Relaxed structures from a DFT study of the reaction O-VO(OiPr)2* + H2O → O-VO(OH)(OiPr)* + iPrOH (co-reactant's ligand exchange; following O-H* + VO(OiPr)3 → O-VO(OiPr)2* + iPrOH; the grafted V is bonded to one O of the surface) on α-cristobalite SiO2(101) with 4.9 single silanols per nm²

They can include metastable forms and reference structures, such as a clean host or a free molecule. Learned potentials proposed many of the starting structures, and made any amorphous part.

A slab (C6H31O68Si32V), relaxed in r2SCAN+rVV10 with the first 40 atoms held:
138
Lattice="12.8567 0 0 -2.0524 12.6918 0 0 0 25" pbc="T T F"
H 7.08 2.814 6
H 3.353 5.987 6
H -0.375 9.16 6
H 8.755 12.333 6
H 1.73 0.184 6.474
H 10.859 3.357 6.474
H 7.132 6.53 6.474
H 3.405 9.703 6.474
O 5.86 1.102 7.332
O 2.133 4.275 7.332
O 11.262 7.448 7.332
O 7.535 10.621 7.332
Si 6.589 2.542 7.355
Si 2.862 5.715 7.355
Si -0.866 8.888 7.355
Si 8.264 12.061 7.355
Si 2.254 0.295 7.843
O 9.267 0.518 7.774
Si 11.383 3.467 7.843
O 5.539 3.691 7.774
Si 7.656 6.64 7.843
O 1.812 6.864 7.774
Si 3.929 9.813 7.843
O 10.941 10.037 7.774
O 0 2.816 7.898
O 9.129 5.989 7.898
O 5.402 9.162 7.898
O 1.675 12.335 7.898
Si 5.232 0.017 8.345
O 2.383 1.84 8.29
Si 1.505 3.19 8.345
O 11.512 5.013 8.29
Si 10.634 6.363 8.345
O 7.785 8.186 8.29
Si 6.907 9.536 8.345
O 4.058 11.358 8.29
O 7.806 2.577 8.414
O 4.078 5.75 8.414
O 0.351 8.923 8.414
O 9.481 12.096 8.414
Si 9.101 1.719 8.847
Si 5.381 4.894 8.85
O 10.408 2.67 8.865
O 6.682 5.85 8.863
Si 1.648 8.063 8.854
O 2.952 9.018 8.866
Si 10.777 11.241 8.853
O -0.771 12.187 8.865
O 5.256 0.647 9.835
O 1.55 3.797 9.838
O 10.678 7.001 9.824
O 6.944 10.165 9.829
O 8.851 1.149 10.334
O 1.443 7.478 10.348
O 5.208 4.326 10.351
O 10.546 10.703 10.36
O 0.129 2.082 11.236
O 9.277 5.273 11.212
O 5.506 8.461 11.212
O 1.79 11.632 11.21
Si 4.629 0.36 11.293
Si 0.9 3.504 11.283
Si 10.033 6.704 11.265
Si 6.29 9.877 11.271
O -0.132 4.703 11.618
O 8.99 7.881 11.624
O 5.263 11.065 11.633
O 3.617 1.551 11.698
Si 9.4 1.308 11.846
O 10.866 0.653 11.946
Si 5.709 4.521 11.878
Si 1.934 7.646 11.882
Si 11.048 10.857 11.89
O -0.331 10.22 12.025
O 7.183 3.908 12.109
O 3.419 7.05 12.079
O 9.548 2.862 12.27
O 5.812 6.079 12.291
O 2.027 9.207 12.291
Si 1.21 10.596 12.311
O 5.793 0.338 12.414
Si 12.366 1.089 12.37
O 2.057 3.525 12.416
Si 8.736 4.252 12.356
O 11.196 6.718 12.389
Si 4.954 7.445 12.355
O 7.451 9.868 12.397
O -1.702 12.391 12.391
O 8.377 0.534 12.828
Si 3.406 2.723 12.798
O 4.673 3.726 12.824
Si -0.357 5.83 12.757
O 0.915 6.83 12.84
Si 8.772 9.012 12.763
O 10.039 10.015 12.841
Si 5.081 12.194 12.781
O 1.393 11.322 13.742
O 12.395 1.882 13.772
O 8.955 4.959 13.814
O 5.098 8.166 13.81
H -0.459 4.165 14.237
H 9.861 4.918 14.153
O -0.705 5.099 14.171
H 5.985 8.195 14.189
O 8.481 8.292 14.196
O 4.937 11.52 14.247
O 3.168 2.128 14.29
H 8.703 7.355 14.253
H 4.688 10.59 14.301
H 0.013 1.518 14.57
H -0.79 9.267 14.58
H 3.838 1.565 14.714
H 6.392 1.663 14.81
H 1.79 1.611 15.388
H 10.407 10.957 15.513
V 1.668 11.395 15.489
H 0.514 8.644 15.623
C -0.526 8.974 15.599
O 0.999 1.229 15.812
O 4.429 0.268 15.894
C 6.22 1.859 15.87
H -1.154 8.125 15.876
H 1.235 0.307 15.998
H 5.54 2.709 15.964
O 2.611 10.223 15.965
O 0.074 11.252 16.229
H 7.176 2.135 16.319
C 10.656 10.617 16.521
H 4.294 12.489 16.454
C 5.659 0.638 16.568
C -0.768 10.123 16.561
H 9.973 9.806 16.777
H 10.503 11.438 17.223
H -0.493 9.824 17.578
C 5.339 0.88 18.029
H 4.615 1.69 18.131
H 2.874 12.673 18.489
H 6.248 1.154 18.565

A slab (C6H31O68Si32V), relaxed in r2SCAN+rVV10 with the first 40 atoms held:
138
Lattice="12.8567 0 0 -2.0524 12.6918 0 0 0 25" pbc="T T F"
H 7.08 2.814 6
H 3.353 5.987 6
H -0.375 9.16 6
H 8.755 12.333 6
H 1.73 0.184 6.474
H 10.859 3.357 6.474
H 7.132 6.53 6.474
H 3.405 9.703 6.474
O 5.86 1.102 7.332
O 2.133 4.275 7.332
O 11.262 7.448 7.332
O 7.535 10.621 7.332
Si 6.589 2.542 7.355
Si 2.862 5.715 7.355
Si -0.866 8.888 7.355
Si 8.264 12.061 7.355
Si 2.254 0.295 7.843
O 9.267 0.518 7.774
Si 11.383 3.467 7.843
O 5.539 3.691 7.774
Si 7.656 6.64 7.843
O 1.812 6.864 7.774
Si 3.929 9.813 7.843
O 10.941 10.037 7.774
O 0 2.816 7.898
O 9.129 5.989 7.898
O 5.402 9.162 7.898
O 1.675 12.335 7.898
Si 5.232 0.017 8.345
O 2.383 1.84 8.29
Si 1.505 3.19 8.345
O 11.512 5.013 8.29
Si 10.634 6.363 8.345
O 7.785 8.186 8.29
Si 6.907 9.536 8.345
O 4.058 11.358 8.29
O 7.806 2.577 8.414
O 4.078 5.75 8.414
O 0.351 8.923 8.414
O 9.481 12.096 8.414
Si 9.101 1.72 8.847
Si 5.381 4.894 8.849
O 10.408 2.67 8.865
O 6.681 5.85 8.863
Si 1.648 8.063 8.855
O 2.952 9.018 8.865
Si 10.777 11.241 8.854
O -0.771 12.188 8.864
O 5.245 0.633 9.842
O 1.549 3.799 9.838
O 10.676 7.004 9.822
O 6.945 10.168 9.826
O 8.853 1.149 10.333
O 5.212 4.324 10.349
O 1.444 7.487 10.353
O 10.553 10.699 10.36
O 0.133 2.086 11.244
O 9.271 5.277 11.209
O 5.481 8.477 11.202
Si 4.622 0.368 11.307
Si 0.898 3.51 11.283
Si 10.025 6.709 11.262
Si 6.276 9.887 11.261
O 1.77 11.647 11.263
O -0.137 4.708 11.611
O 8.978 7.884 11.616
O 5.257 11.085 11.611
O 3.624 1.574 11.702
Si 9.403 1.313 11.844
O 10.868 0.66 11.948
Si 5.712 4.535 11.875
Si 1.929 7.654 11.89
Si 11.04 10.852 11.896
O 7.181 3.916 12.116
O 3.412 7.055 12.09
O -0.342 10.211 12.05
O 9.549 2.868 12.265
O 5.817 6.097 12.27
Si 4.95 7.456 12.35
O 2.021 9.213 12.309
O 5.793 0.347 12.423
Si 12.37 1.088 12.374
O 2.054 3.541 12.417
Si 8.736 4.257 12.356
O 11.187 6.723 12.387
O 7.429 9.868 12.394
Si 1.193 10.596 12.352
O -1.703 12.388 12.389
O 8.378 0.542 12.826
Si 3.407 2.747 12.801
O 4.67 3.755 12.826
Si -0.365 5.833 12.752
O 0.905 6.833 12.84
Si 8.751 9.012 12.755
O 10.014 10.018 12.831
Si 5.084 12.201 12.772
O 12.402 1.873 13.78
O 8.961 4.962 13.814
O 5.108 8.171 13.805
O 1.354 11.296 13.802
H 9.87 4.929 14.146
H -0.465 4.167 14.234
O -0.719 5.098 14.162
H 6.001 8.205 14.171
O 8.45 8.289 14.184
O 4.96 11.51 14.23
O 3.178 2.159 14.295
H 8.693 7.358 14.251
H 4.706 10.582 14.288
H 0.028 1.511 14.574
H 3.866 1.613 14.721
H 6.479 1.827 14.654
H -1.008 9.532 15.002
H 1.803 1.677 15.382
H 10.787 10.877 15.445
V 1.795 11.481 15.509
C 6.335 2.015 15.719
O 4.596 0.368 15.779
O 1.034 1.268 15.82
H 5.637 2.847 15.836
C -1.543 10.003 15.83
O 2.759 10.322 15.971
H 1.336 0.376 16.051
H 7.296 2.312 16.141
H 10.57 9.296 16.201
H 4.482 12.649 16.306
C 5.825 0.778 16.431
O 0.288 11.422 16.42
H 0.749 8.706 16.657
C -0.577 10.387 16.934
C 0.218 9.214 17.463
H -1.12 10.867 17.756
C 5.523 1.014 17.896
H -0.463 8.5 17.928
H 4.773 1.798 18.01
H 0.947 9.534 18.208
H 5.154 0.102 18.367
H 6.432 1.324 18.415

A slab (C6H31O68Si32V), relaxed in r2SCAN+rVV10 with the first 40 atoms held:
138
Lattice="12.8567 0 0 -2.0524 12.6918 0 0 0 25" pbc="T T F"
H 7.08 2.814 6
H 3.353 5.987 6
H -0.375 9.16 6
H 8.755 12.333 6
H 1.73 0.184 6.474
H 10.859 3.357 6.474
H 7.132 6.53 6.474
H 3.405 9.703 6.474
O 5.86 1.102 7.332
O 2.133 4.275 7.332
O 11.262 7.448 7.332
O 7.535 10.621 7.332
Si 6.589 2.542 7.355
Si 2.862 5.715 7.355
Si -0.866 8.888 7.355
Si 8.264 12.061 7.355
Si 2.254 0.295 7.843
O 9.267 0.518 7.774
Si 11.383 3.467 7.843
O 5.539 3.691 7.774
Si 7.656 6.64 7.843
O 1.812 6.864 7.774
Si 3.929 9.813 7.843
O 10.941 10.037 7.774
O 0 2.816 7.898
O 9.129 5.989 7.898
O 5.402 9.162 7.898
O 1.675 12.335 7.898
Si 5.232 0.017 8.345
O 2.383 1.84 8.29
Si 1.505 3.19 8.345
O 11.512 5.013 8.29
Si 10.634 6.363 8.345
O 7.785 8.186 8.29
Si 6.907 9.536 8.345
O 4.058 11.358 8.29
O 7.806 2.577 8.414
O 4.078 5.75 8.414
O 0.351 8.923 8.414
O 9.481 12.096 8.414
Si 9.108 1.721 8.848
Si 5.38 4.891 8.848
Si 10.774 11.238 8.845
O 10.408 2.677 8.862
O 6.678 5.851 8.863
Si 1.651 8.066 8.854
O 2.953 9.02 8.865
O -0.774 12.186 8.867
O 5.245 0.633 9.842
O 1.529 3.819 9.826
O 10.686 7.016 9.817
O 6.907 10.172 9.83
O 8.933 1.145 10.342
O 5.21 4.286 10.335
O 10.515 10.656 10.328
O 1.469 7.501 10.36
O 9.26 5.309 11.191
Si 4.636 0.391 11.32
O 0.162 2.115 11.292
Si 0.91 3.55 11.287
Si 10.024 6.733 11.253
O 5.493 8.532 11.304
Si 6.286 9.947 11.301
O 1.8 11.66 11.298
O -0.136 4.735 11.63
O 8.979 7.909 11.603
O 3.619 1.592 11.694
O 5.291 11.149 11.69
Si 11.073 10.798 11.835
Si 9.459 1.352 11.859
Si 5.73 4.503 11.853
Si 1.954 7.675 11.896
O -0.312 10.142 11.914
O 10.923 0.703 12.06
O 7.206 3.893 12.084
O 3.43 7.06 12.119
O 9.615 2.919 12.232
O 5.842 6.078 12.19
Si 8.75 4.275 12.335
O 2.057 9.23 12.333
Si 1.18 10.587 12.337
O -1.628 12.344 12.276
O 5.803 0.401 12.434
Si 12.466 1.046 12.383
O 2.096 3.619 12.378
O 11.179 6.744 12.387
Si 4.978 7.425 12.366
O 7.486 9.937 12.385
Si 8.773 9.038 12.746
O 8.406 0.632 12.832
Si 3.408 2.768 12.797
O 4.702 3.743 12.834
Si -0.362 5.877 12.755
O 0.915 6.866 12.839
O 10.076 9.995 12.827
Si 5.107 12.291 12.839
O 8.954 4.975 13.796
O 1.177 11.265 13.803
O -0.202 1.676 13.871
O 5.158 7.985 13.891
H 9.855 4.931 14.146
O -0.717 5.181 14.186
H 6.065 8.149 14.188
O 8.429 8.319 14.168
O 3.065 2.196 14.263
H 8.73 7.41 14.277
O 5.048 11.719 14.33
H 0.522 1.307 14.399
H -0.274 4.351 14.39
H 4.445 11.015 14.656
H 3.723 1.72 14.799
H 4.011 8.965 14.974
H 9.662 11.917 15.09
H 6.481 1.537 15.253
H 10.563 10.43 15.43
O 3.729 9.74 15.488
V 0.955 11.84 15.463
H 2.803 9.621 15.729
O -0.651 12.51 15.702
O 4.228 0.363 15.837
C 10.12 11.318 15.88
C 6.182 1.639 16.296
H 5.611 2.562 16.419
H 12.177 1.318 16.481
O 1.124 10.63 16.472
H 9.334 11 16.566
C -1.698 12.126 16.627
H 3.886 12.217 16.601
C 5.36 0.444 16.733
H 7.086 1.708 16.901
C 12.653 0.701 17.245
H -1.226 11.506 17.397
H 0.584 1.278 17.729
H 11.903 0.441 17.993
C 4.851 0.551 18.156
H 4.249 1.454 18.276
H 2.196 12.372 18.417
H 5.694 0.603 18.847

A slab (C6H31O68Si32V), relaxed in r2SCAN+rVV10 with the first 40 atoms held:
138
Lattice="12.8567 0 0 -2.0524 12.6918 0 0 0 25" pbc="T T F"
H 7.08 2.814 6
H 3.353 5.987 6
H -0.375 9.16 6
H 8.755 12.333 6
H 1.73 0.184 6.474
H 10.859 3.357 6.474
H 7.132 6.53 6.474
H 3.405 9.703 6.474
O 5.86 1.102 7.332
O 2.133 4.275 7.332
O 11.262 7.448 7.332
O 7.535 10.621 7.332
Si 6.589 2.542 7.355
Si 2.862 5.715 7.355
Si -0.866 8.888 7.355
Si 8.264 12.061 7.355
Si 2.254 0.294 7.843
O 9.266 0.518 7.774
Si 11.383 3.467 7.843
O 5.539 3.691 7.774
Si 7.656 6.64 7.843
O 1.812 6.864 7.774
Si 3.929 9.813 7.843
O 10.942 10.037 7.774
O 0 2.816 7.898
O 9.129 5.989 7.898
O 5.402 9.162 7.898
O 1.675 12.335 7.898
Si 5.232 0.017 8.345
O 2.383 1.84 8.29
Si 1.505 3.19 8.345
O 11.512 5.013 8.29
Si 10.634 6.363 8.345
O 7.785 8.186 8.29
Si 6.907 9.536 8.345
O 4.058 11.358 8.29
O 7.806 2.577 8.414
O 4.078 5.75 8.414
O 0.351 8.923 8.414
O 9.48 12.096 8.414
Si 9.101 1.718 8.845
O 10.41 2.668 8.866
Si 5.382 4.893 8.851
O 6.681 5.85 8.864
Si 1.65 8.066 8.852
O 2.953 9.02 8.864
Si 10.774 11.237 8.851
O -0.775 12.189 8.866
O 5.26 0.655 9.834
O 1.51 3.786 9.847
O 10.691 7.014 9.817
O 6.949 10.173 9.826
O 8.846 1.139 10.324
O 10.54 10.654 10.337
O 5.226 4.314 10.352
O 1.465 7.491 10.352
O 9.355 5.254 11.21
O 5.56 8.455 11.227
O 1.805 11.645 11.21
Si 4.657 0.361 11.301
Si 0.935 3.545 11.335
Si 10.065 6.708 11.265
Si 6.325 9.881 11.28
O 0.197 2.113 11.423
O 8.99 7.853 11.632
O 3.649 1.548 11.737
O -0.085 4.74 11.708
O 5.289 11.056 11.659
Si 9.445 1.282 11.818
O 10.903 0.6 11.855
Si 5.776 4.509 11.864
Si 1.992 7.675 11.873
O -0.295 10.159 11.946
Si 11.082 10.803 11.854
O 7.254 3.898 12.068
O 3.466 7.051 12.055
O 9.619 2.834 12.238
Si 8.809 4.223 12.339
O 5.864 6.066 12.273
O 2.099 9.237 12.283
Si 1.219 10.59 12.288
O -1.65 12.343 12.312
O 5.828 0.326 12.415
Si 12.372 1.007 12.401
O 2.161 3.617 12.393
O 11.23 6.763 12.383
Si 5.004 7.43 12.356
O 7.499 9.882 12.39
O 8.427 0.531 12.821
Si 3.467 2.755 12.795
O 4.771 3.703 12.838
Si -0.316 5.913 12.804
Si 8.8 8.999 12.762
O 10.092 9.97 12.829
Si 5.126 12.2 12.794
O 0.973 6.891 12.853
O 1.308 11.32 13.729
O 9.019 4.907 13.807
O 5.127 8.111 13.826
O 12.2 1.525 13.91
H 9.924 4.871 14.151
H 6.017 8.22 14.183
O 8.489 8.299 14.2
O 3.128 2.231 14.298
O -0.678 5.305 14.261
H 8.751 7.376 14.288
O 5.026 11.576 14.282
H -0.055 2.135 14.374
H 4.551 10.75 14.428
H 6.285 1.753 14.709
H -0.065 4.661 14.662
H 3.669 1.572 14.78
H -1.153 9.259 14.925
H 1.779 2.966 15.04
H 0.51 8.646 15.078
O 0.89 3.282 15.325
V 1.7 11.4 15.452
C -0.426 8.821 15.613
O 4.357 0.336 15.84
C 6.143 1.95 15.773
O 2.801 10.322 15.811
H 5.472 2.805 15.883
H -0.804 7.851 15.94
H 7.112 2.217 16.195
H 0.817 3.077 16.261
O 0.255 11.018 16.356
H 4.242 12.589 16.366
C 5.598 0.73 16.485
C -0.214 9.732 16.808
H 10.589 10.352 16.946
H 0.57 9.322 17.456
C -1.485 9.963 17.598
C 5.304 0.974 17.951
H 11.025 9.019 18.022
H 4.588 1.789 18.067
H 4.895 0.078 18.419
H -1.317 10.67 18.41
H 6.224 1.245 18.472

A slab (C6H29O67Si32V), relaxed in r2SCAN+rVV10 with the first 40 atoms held:
135
Lattice="12.8567 0 0 -2.0524 12.6918 0 0 0 25" pbc="T T F"
H 7.08 2.814 6
H 3.353 5.987 6
H -0.375 9.16 6
H 8.755 12.333 6
H 1.73 0.184 6.474
H 10.859 3.357 6.474
H 7.132 6.53 6.474
H 3.405 9.703 6.474
O 5.86 1.102 7.332
O 2.133 4.275 7.332
O 11.262 7.448 7.332
O 7.535 10.621 7.332
Si 6.589 2.542 7.355
Si 2.862 5.715 7.355
Si -0.866 8.888 7.355
Si 8.264 12.061 7.355
Si 2.254 0.294 7.843
O 9.266 0.518 7.774
Si 11.383 3.467 7.843
O 5.539 3.691 7.774
Si 7.656 6.64 7.843
O 1.812 6.864 7.774
Si 3.929 9.813 7.843
O 10.942 10.037 7.774
O 0 2.816 7.898
O 9.129 5.989 7.898
O 5.402 9.162 7.898
O 1.675 12.335 7.898
Si 5.232 0.017 8.345
O 2.383 1.84 8.29
Si 1.505 3.19 8.345
O 11.512 5.013 8.29
Si 10.634 6.363 8.345
O 7.785 8.186 8.29
Si 6.907 9.536 8.345
O 4.058 11.358 8.29
O 7.806 2.577 8.414
O 4.078 5.75 8.414
O 0.351 8.923 8.414
O 9.48 12.096 8.414
Si 5.38 4.895 8.85
Si 1.649 8.064 8.85
Si 10.776 11.238 8.844
Si 9.104 1.717 8.853
O 10.408 2.672 8.864
O 6.681 5.85 8.863
O 2.952 9.02 8.865
O -0.774 12.189 8.867
O 5.246 0.653 9.834
O 1.54 3.807 9.833
O 10.651 7.003 9.828
O 6.952 10.179 9.821
O 8.909 1.128 10.344
O 1.445 7.482 10.342
O 10.55 10.65 10.33
O 5.203 4.331 10.35
O 5.519 8.515 11.249
Si 4.633 0.405 11.305
O 0.115 2.147 11.297
Si 0.911 3.555 11.294
O 9.307 5.306 11.294
Si 10.044 6.745 11.299
Si 6.323 9.919 11.278
O 1.811 11.668 11.275
O -0.11 4.759 11.632
O 5.306 11.117 11.637
O 3.613 1.593 11.698
O 9.01 7.925 11.679
Si -1.75 10.824 11.835
Si 9.446 1.308 11.862
Si 5.738 4.533 11.866
Si 1.987 7.652 11.857
O 10.915 0.659 12.03
O 3.465 7.03 12.013
O -0.281 10.164 11.957
O 7.202 3.888 12.055
O 9.583 2.867 12.249
O -1.595 12.379 12.244
O 5.86 6.093 12.271
O 2.108 9.217 12.261
Si 1.238 10.573 12.315
O 5.818 0.411 12.406
Si 12.447 1.049 12.366
O 2.084 3.584 12.403
Si 8.741 4.241 12.382
O 11.243 6.786 12.386
Si 4.99 7.447 12.351
O 7.494 9.921 12.388
O 8.415 0.54 12.847
Si 3.431 2.775 12.803
O 4.701 3.765 12.83
Si -0.32 5.897 12.763
O 0.974 6.867 12.843
Si 8.816 9.083 12.801
O 10.105 10.06 12.844
Si 5.085 12.242 12.776
O 5.207 8.054 13.844
O 1.356 11.204 13.801
O -0.212 1.675 13.855
O 8.859 4.849 13.88
H 4.959 8.97 14.016
H 9.746 5.016 14.218
O -0.665 5.204 14.195
O 4.855 11.452 14.181
O 3.32 2.204 14.309
O 8.659 8.481 14.295
H -0.56 8.733 14.349
H -0.274 4.342 14.371
H 0.246 1.108 14.493
H 2.572 1.636 14.544
H 7.843 8.002 14.475
H 4.186 11.793 14.784
H 5.784 1.597 15.108
O 1.753 0.138 15.313
H 10.991 7.987 15.267
C -0.896 8.479 15.355
V 0.876 11.733 15.417
H 11.131 10.428 15.727
H -0.18 7.787 15.802
C 5.958 1.449 16.174
C -1.036 9.722 16.206
O 2.294 12.364 16.218
H 6.797 0.765 16.324
O 0.264 10.36 16.278
H 6.229 2.415 16.604
H 3.884 1.621 16.682
C 4.709 0.923 16.848
H 10.381 8.972 17.597
C -1.489 9.436 17.621
H -0.793 8.752 18.109
H -1.55 10.355 18.205
C 4.89 0.655 18.328
H 3.643 12.628 18.489
H 3.974 0.257 18.765
H 5.145 1.583 18.841

A slab (C6H29O67Si32V), relaxed in r2SCAN+rVV10 with the first 40 atoms held:
135
Lattice="12.8567 0 0 -2.0524 12.6918 0 0 0 25" pbc="T T F"
H 7.08 2.814 6
H 3.353 5.987 6
H -0.375 9.16 6
H 8.755 12.333 6
H 1.73 0.184 6.474
H 10.859 3.357 6.474
H 7.132 6.53 6.474
H 3.405 9.703 6.474
O 5.86 1.102 7.332
O 2.133 4.275 7.332
O 11.262 7.448 7.332
O 7.535 10.621 7.332
Si 6.589 2.542 7.355
Si 2.862 5.715 7.355
Si -0.866 8.888 7.355
Si 8.264 12.061 7.355
Si 2.254 0.294 7.843
O 9.266 0.518 7.774
Si 11.383 3.467 7.843
O 5.539 3.691 7.774
Si 7.656 6.64 7.843
O 1.812 6.864 7.774
Si 3.929 9.813 7.843
O 10.942 10.037 7.774
O 0 2.816 7.898
O 9.129 5.989 7.898
O 5.402 9.162 7.898
O 1.675 12.335 7.898
Si 5.232 0.017 8.345
O 2.383 1.84 8.29
Si 1.505 3.19 8.345
O 11.512 5.013 8.29
Si 10.634 6.363 8.345
O 7.785 8.186 8.29
Si 6.907 9.536 8.345
O 4.058 11.358 8.29
O 7.806 2.577 8.414
O 4.078 5.75 8.414
O 0.351 8.923 8.414
O 9.48 12.096 8.414
Si 10.774 11.238 8.847
Si 9.109 1.721 8.85
O 10.408 2.679 8.863
Si 5.378 4.891 8.855
O 6.68 5.847 8.864
Si 1.649 8.065 8.853
O 2.953 9.019 8.865
O -0.774 12.186 8.867
O 5.255 0.642 9.839
O 1.529 3.839 9.817
O 10.676 7.007 9.821
O 6.926 10.16 9.833
O 10.514 10.664 10.333
O 8.946 1.151 10.351
O 5.194 4.311 10.353
O 1.444 7.496 10.352
O 0.149 2.106 11.224
O 9.226 5.319 11.207
O 1.785 11.632 11.217
Si 4.622 0.361 11.299
Si 0.888 3.547 11.261
Si 10.009 6.735 11.257
O 5.512 8.485 11.279
Si 6.292 9.905 11.293
O -0.163 4.72 11.624
O 8.985 7.927 11.607
O 3.603 1.551 11.694
O 5.282 11.11 11.652
Si 11.058 10.823 11.846
Si 9.44 1.362 11.879
Si 5.684 4.505 11.886
Si 1.938 7.663 11.886
O -0.331 10.161 11.939
O 10.911 0.746 12.127
O 7.164 3.899 12.113
O 3.414 7.053 12.081
O 9.561 2.927 12.263
O 5.792 6.065 12.28
O 2.034 9.22 12.317
Si 1.181 10.589 12.297
O -1.642 12.374 12.268
O 5.777 0.334 12.432
Si 12.467 1.082 12.37
O 2.065 3.59 12.362
Si 8.706 4.291 12.353
O 11.168 6.737 12.388
Si 4.949 7.439 12.388
O 7.47 9.917 12.401
O 8.378 0.604 12.821
Si 3.365 2.727 12.789
O 4.659 3.698 12.844
Si -0.377 5.864 12.75
O 0.903 6.848 12.83
Si 8.777 9.043 12.764
O 10.057 10.033 12.842
Si 5.101 12.242 12.799
O 1.243 11.332 13.733
O -0.147 1.775 13.827
O 8.916 5.003 13.811
O 5.06 8.087 13.87
H 0.768 1.764 14.146
O 2.94 2.137 14.235
H 9.821 4.967 14.152
O -0.729 5.164 14.182
H 8.682 7.369 14.237
H 5.941 8.264 14.219
O 8.49 8.313 14.189
H -0.373 4.281 14.332
O 5.055 11.625 14.288
H 4.46 10.902 14.524
H 6.136 1.817 14.671
H 3.512 1.541 14.753
H -1.077 9.18 14.919
H 0.598 8.587 15.032
V 1.709 11.38 15.443
C -0.334 8.729 15.582
C 5.983 2.036 15.728
O 2.889 10.353 15.706
O 4.296 0.325 15.849
H 5.259 2.849 15.817
H -0.694 7.742 15.882
H 6.933 2.375 16.142
H 6.257 0.011 16.379
O 0.327 10.907 16.394
C 5.514 0.806 16.478
C -0.12 9.6 16.806
H 10.686 10.219 16.994
H 0.676 9.177 17.431
C -1.384 9.794 17.619
C 5.21 1.076 17.937
H 4.435 1.839 18.029
H 11.129 8.831 18.001
H 4.869 0.168 18.437
H 6.109 1.431 18.442
H -1.204 10.46 18.463

A slab (C3H23O67Si32V), relaxed in r2SCAN+rVV10 with the first 40 atoms held:
126
Lattice="12.8567 0 0 -2.0524 12.6918 0 0 0 25" pbc="T T F"
H 7.08 2.814 6
H 3.353 5.987 6
H -0.375 9.16 6
H 8.755 12.333 6
H 1.73 0.184 6.474
H 10.859 3.357 6.474
H 7.132 6.53 6.474
H 3.405 9.703 6.474
O 5.86 1.102 7.332
O 2.133 4.275 7.332
O 11.262 7.448 7.332
O 7.535 10.621 7.332
Si 6.589 2.542 7.355
Si 2.862 5.715 7.355
Si -0.866 8.888 7.355
Si 8.264 12.061 7.355
Si 2.254 0.295 7.843
O 9.267 0.518 7.774
Si 11.383 3.467 7.843
O 5.539 3.691 7.774
Si 7.656 6.64 7.843
O 1.812 6.864 7.774
Si 3.929 9.813 7.843
O 10.941 10.037 7.774
O 0 2.816 7.898
O 9.129 5.989 7.898
O 5.402 9.162 7.898
O 1.675 12.335 7.898
Si 5.232 0.017 8.345
O 2.383 1.84 8.29
Si 1.505 3.19 8.345
O 11.512 5.013 8.29
Si 10.634 6.363 8.345
O 7.785 8.186 8.29
Si 6.907 9.536 8.345
O 4.058 11.358 8.29
O 7.806 2.577 8.414
O 4.078 5.75 8.414
O 0.351 8.923 8.414
O 9.481 12.096 8.414
Si 9.109 1.721 8.848
Si 1.644 8.062 8.845
Si 10.774 11.238 8.844
O 10.409 2.678 8.863
Si 5.378 4.895 8.858
O 6.683 5.846 8.863
O 2.951 9.015 8.868
O -0.772 12.186 8.866
O 5.27 0.621 9.847
O 1.554 3.823 9.827
O 10.669 7.006 9.823
O 6.942 10.147 9.84
O 8.942 1.146 10.347
O 1.397 7.457 10.321
O 10.513 10.665 10.327
O 5.189 4.36 10.373
O 0.162 2.087 11.208
O 9.254 5.304 11.22
Si 4.649 0.348 11.312
Si 0.912 3.52 11.27
Si 10.026 6.725 11.271
O 5.539 8.444 11.261
Si 6.327 9.858 11.301
O 1.809 11.625 11.27
O -0.138 4.689 11.635
O 9.001 7.911 11.645
O 3.64 1.548 11.688
O 5.31 11.06 11.674
Si 1.926 7.614 11.837
Si 11.079 10.82 11.83
Si 9.455 1.352 11.869
Si 5.687 4.536 11.909
O -0.316 10.14 11.892
O 3.403 6.987 11.97
O 10.926 0.73 12.095
O 7.165 3.919 12.094
O 2.055 9.172 12.247
O 9.555 2.911 12.268
Si 1.192 10.535 12.294
O -1.605 12.37 12.255
O 5.815 0.331 12.439
Si 12.481 1.064 12.352
O 2.069 3.53 12.4
Si 8.71 4.284 12.361
O 5.775 6.083 12.375
O 11.201 6.719 12.382
Si 4.9 7.445 12.371
O 7.485 9.864 12.427
O 8.41 0.569 12.817
Si 3.402 2.706 12.797
Si -0.359 5.834 12.758
O 0.926 6.817 12.828
Si 8.827 9.035 12.803
O 10.077 10.06 12.835
Si 5.127 12.222 12.781
O 4.669 3.705 12.852
O -0.159 1.758 13.813
O 8.878 4.977 13.825
O 4.967 8.212 13.799
O 1.229 11.16 13.787
H 0.732 1.688 14.182
H 9.777 5.028 14.174
O -0.698 5.14 14.192
O 3.056 2.065 14.251
H -0.393 4.234 14.317
H 8.35 7.489 14.339
H 4.158 8.407 14.298
O 8.737 8.367 14.271
H 5.17 10.626 14.347
O 4.977 11.569 14.27
H 3.684 1.471 14.676
H -0.003 8.478 14.707
H -1.492 9.288 15.243
O 2.872 9.502 15.215
V 1.924 10.775 15.379
C -0.698 8.602 15.541
H 3.739 12.176 15.576
H -1.145 7.628 15.746
O 2.818 12.206 15.905
O 0.633 10.386 16.468
C 0.023 9.111 16.773
H 0.84 8.431 17.04
H 11.162 10.018 17.69
C -0.898 9.322 17.955
H -1.352 8.371 18.238
H -0.353 9.718 18.812
